CuMg3O4 (space group I4/mcm, tetragonal)
functional: HSE06
calculated band gap: 2.61 eV

Cs2Pd3Se4 (space group Fmmm, orthorhombic)
functional: G0W0 with spin-orbit coupling
calculated band gap: 1.97 eV

HfNi6Ge4 (space group P-6m2)
functional: r2SCAN
calculated band gap: 0.00 eV

Mg16ZrSn15P32 (space group I-4, tetragonal)
functional: r2SCANh
calculated band gap: 2.15 eV

NaMgAs (space group P4/nmm)
functional: HSE06
calculated band gap: 1.82 eV

HgIn4As4Se (space group R3m)
functional: HSE06
calculated band gap: 0.24 eV

CsSnSe3 (space group P-1, triclinic)
functional: r2SCAN+rVV10
calculated band gap: 1.32 eV

ordered Mg0.75Zn0.25S (space group P-43m, cubic)
functional: DD-RSH-CAM with spin-orbit coupling
calculated band gap: 5.09 eV

Al31SbN32 (space group P-43m, cubic)
functional: HSE06
calculated band gap: 0.83 eV

Ga(NO2)(NO3)4 (space group I-4, tetragonal)
functional: HSE06
calculated band gap: 3.83 eV

YAl7N8 (space group Cm)
functional: evGW0
calculated band gap: 5.22 eV

BiScO3 (space group R3c)
functional: r2SCAN+rVV10
calculated band gap: 3.51 eV

pirquitasite (AZTS) (space group I-4, tetragonal)
functional: DD-r2SCANH with spin-orbit coupling
calculated band gap: 1.88 eV

Mg4Sb2Te (space group I-42d)
functional: HSE06
calculated band gap: 0.48 eV

Sb2AsS2 (space group C2/m, monoclinic)
functional: QSGW
calculated band gap: 0.89 eV

MgCd3Te4 (space group Amm2)
functional: DD-RSH-CAM with spin-orbit coupling
calculated band gap: 2.10 eV